harmonic transition-state theory on r²SCAN+rVV10//rev-vdW-DF2 gives the reaction AlH3F* → AlH3* + F* on Al-terminated γ-TiAl(110) (remark: the same calculation in rev-vdW-DF2 missed its lab check on barriers; a bond is so stretched that an adsorbate may be little more than its pieces; the barrier may be far too high, as the path may not begin at the reactant's lowest pose; the slab's lower magnetic state isn't used) a log10 of the forward rate coefficient in s⁻¹ at 200 °C of 0.9, a log10 of the forward rate coefficient in s⁻¹ at 300 °C of 3.0 and a log10 of the forward rate coefficient in s⁻¹ at 400 °C of 4.5.
r²SCAN + Landauer transport predicts that the symmetric tilt boundary on the (11-21) plane of hcp rhenium, rotation axis [1-100] (remark: this method missed its lab check) has a Sharvin-corrected specific resistance of 0.955 fΩ m², an electron reflection coefficient R (mean) of 52.4 % and an area-normalized Landauer conductance of 0.5486 ×10¹⁵ S/m².